Simulation summary

bare AlN(10-10), surface Al atom (bonded to 3 N, and to N of the adsorbate; level with the adsorbate-free surface's top heavy atom; one of 2 alike) beside intact adsorbed SiMe2(NMe2)2, coverage 1.08 per nm² by HSE06 ΔSCF on r2SCAN+rVV10 geometries (remark: its lab check passed, but had no case like this; at best metastable, as a reacted form is lower) => Al 2p3/2 binding energy shift relative to the substrate peak 0.50 eV
clean amorphous InGaZnO₄ surface, O atom (bonded to N) of intact adsorbed N2O, adsorbate coverage of 0.86 per nm² by r2SCAN ΔSCF on r2SCAN+rVV10 geometries (remark: its lab check passed, but had no case like this; one small patch, and a learned potential made the glass; less sure, as electrons probably drifted into a level that the hole pulls down) => O 1s core ionization energy (relative to the vacuum level of the surface with no adsorbate, calibrated using one experimental peak) 541.56 eV, O 1s binding energy shift relative to the substrate peak 5.52 eV, final-state contribution to the O 1s core-level shift relative to the substrate peak 1.47 eV